Calculated properties

With HSE06+BSE, we obtain for GeH3Cl (Cmc21) a binding energy of the lowest direct exciton of 1.544 eV, an energy of the lowest bright exciton of 4.737 eV and a refractive index at 589 nm with excitons of 1.787.

Calculations on F6 Mo1 Ni1 (R-3) (uniaxially strained by -1.2% along [0001]) with evGW+BSE yield a binding energy of the lowest direct exciton of 3.281 eV and an energy of the lowest bright exciton of 3.898 eV.

With HSE06+BSE, we obtain for hafnon (HfSiO4) ((001) in-plane biaxial strain of +0.5%) (remark: doubtful: the k-points may have missed a band edge, or a crossing of bands) a binding energy of the lowest direct exciton of 1.071 eV.

Calculations on Mo2 O8 Zr1 (C2/m) (ε = +1.6% along [001], all other strain components zero) with HSE06+BSE yield a binding energy of the lowest direct exciton of 0.896 eV, an energy of the lowest bright exciton of 3.623 eV and a refractive index at 589 nm with excitons of 2.242.

Calculations on Be1 C1 N2 (I-42d) (under biaxial strain of +1.5% in the (001) plane, other dimensions fixed) with HSE06+BSE yield a binding energy of the lowest direct exciton of 1.101 eV, an energy of the lowest bright exciton of 4.977 eV and a refractive index at 589 nm with excitons of 1.966.

With G0W0+BSE, we obtain for C1 Se2 (P42/mnm) a binding energy of the lowest direct exciton of 1.467 eV, an energy of the lowest bright exciton of 3.048 eV and a refractive index at 589 nm with excitons of 2.134.

With G0W0+BSE, we obtain for Br3 I1 Mg1 Rb2 (Immm) (at 4.5 GPa) a binding energy of the lowest direct exciton of 0.810 eV, an energy of the lowest bright exciton of 5.951 eV and a refractive index at 589 nm with excitons of 1.851.

Calculations on B1 F2 (P21/c) (at 1 GPa) with HSE06+BSE yield a binding energy of the lowest direct exciton of 3.371 eV, an energy of the lowest bright exciton of 3.502 eV and a refractive index at 589 nm with excitons of 1.504.

Calculations on La1 Mg2 O6 Ta1 (R-3) with HSE06+BSE (remark: doubtful) yield a binding energy of the lowest direct exciton of 1.040 eV, an energy of the lowest bright exciton of 5.042 eV, an onset of strong absorption (10 per μm) of 4.898 eV, a reflectance at 589 nm of 12.67 % and a refractive index at 589 nm of 2.105.

With HSE06+BSE, we obtain for F3 K3 O3 Te1 (R3) a binding energy of the lowest direct exciton of 2.629 eV and an energy of the lowest bright exciton of 3.075 eV.

With HSE06+BSE, we obtain for C4H12F4O2Se2Sn2 (P-1) (at 2 GPa) a binding energy of the lowest direct exciton of 1.211 eV, an energy of the lowest bright exciton of 3.653 eV and a refractive index at 589 nm with excitons of 2.037.

Calculations on C6H4INO2 (P-1) (at 1.5 GPa) with HSE06+BSE yield a binding energy of the lowest direct exciton of 0.904 eV and an energy of the lowest bright exciton of 2.690 eV.

Calculations on Ca1 O6 Ra1 Sb1 Sc1 (F-43m) with HSE06+BSE yield a binding energy of the lowest direct exciton of 0.609 eV and a refractive index at 589 nm with excitons of 2.049.

In the lab, Ca1 F2 (Fm-3m) shows an exciton binding energy of 1 eV (single crystal, from exciton peak to conduction band bottom, spectra accuracy about 0.6 eV, X-ray emission/quantum yield spectra). In the lab, Ca1 F2 (fluorite, Fm-3m) shows a refractive index of 1.434 (visible light). Calculations on Ca1 F2 (P63/mmc) with HSE06+BSE yield a binding energy of the lowest direct exciton of 1.124 eV, an energy of the lowest bright exciton of 7.052 eV and a refractive index at 589 nm with excitons of 1.609.

With HSE06+BSE, we obtain for zircon-type LuVO4 (I41/amd) (under biaxial strain of +3% in the (001) plane, other dimensions fixed) (remark: doubtful) a binding energy of the lowest direct exciton of 1.266 eV, an energy of the lowest bright exciton of 3.962 eV and a refractive index at 589 nm with excitons of 2.137.

With HSE06+BSE, we obtain for AgLi2IrH6 (P-3m1) (+1% biaxial strain in the (0001) plane) a binding energy of the lowest direct exciton of 0.539 eV, an energy of the lowest bright exciton of 3.289 eV and a refractive index at 589 nm with excitons of 2.170.

With G0W0+BSE, we obtain for Ba1 O8 Sr3 (Fmmm) (uniaxially strained by -3% along [001]) a binding energy of the lowest direct exciton of 1.954 eV and a refractive index at 589 nm with excitons of 1.718.

With HSE06+BSE, we obtain for palmierite-type Ba3Nb2O8 (R-3m) ((0001) in-plane biaxial strain of -0.5%) a binding energy of the lowest direct exciton of 1.231 eV, an energy of the lowest bright exciton of 5.111 eV and a refractive index at 589 nm with excitons of 1.997.

With G0W0+BSE, we obtain for 3R-YCuO2 a binding energy of the lowest direct exciton of 0.934 eV, an energy of the lowest bright exciton of 3.296 eV and a refractive index at 589 nm with excitons of 2.413.

With HSE06+BSE, we obtain for O6 Sr2 Ti1 Zr1 (Fm-3m) a binding energy of the lowest direct exciton of 0.579 eV and a refractive index at 589 nm with excitons of 2.280.

Calculations on Cl6 Ra1 Sn1 (R-3) with HSE06+BSE yield a binding energy of the lowest direct exciton of 1.429 eV, an energy of the lowest bright exciton of 3.175 eV and a refractive index at 589 nm with excitons of 1.959.

Calculations on CaTiGe2O7 (C2) (+1% biaxial strain in the (001) plane, other dimensions held) with HSE06+BSE yield a binding energy of the lowest direct exciton of 1.168 eV, an energy of the lowest bright exciton of 3.852 eV and a refractive index at 589 nm with excitons of 2.107.

With HSE06+BSE, we obtain for As1 La2 O8 P1 (I-4) (uniaxially strained by +1% along [100]) (remark: doubtful) a binding energy of the lowest direct exciton of 1.036 eV, an energy of the lowest bright exciton of 5.555 eV and a refractive index at 589 nm with excitons of 1.932.

With HSE06+BSE, we obtain for CdZrF6 (P-31c) (on the lattice of ZnZrF6) a binding energy of the lowest direct exciton of 1.775 eV, an energy of the lowest bright exciton of 6.422 eV and a refractive index at 589 nm with excitons of 1.621.